| compound | symmetry | theory | result |
|---|---|---|---|
| Cu2CdSiSe3S | Cm | r2SCANh | calculated smallest direct gap 1.60 eV; calculated fundamental gap including spin–orbit effects 1.57 eV; mass density 5.18 g/cc; energy relative to competing phases 6 meV atom⁻¹ |
| Ba7PbTa32O88 | P312 | r2SCAN | formation energy from the elements -3.15 eV per atom |